Calculated properties

| Crystal | Symmetry | Case | Functional | Remark | Hole conductivity effective mass (directional harmonic mean) [mₑ] |
|---|---|---|---|---|---|
| GeSiN2O | P21, No. 4 | biaxial ε_∥ = +1.5%, (100) plane | PBE | doubtful | 7.201 |
| Ge3HfO8 | Immm | +0.75% uniaxial strain along [010] | GLLB-SC | - | 1.618 |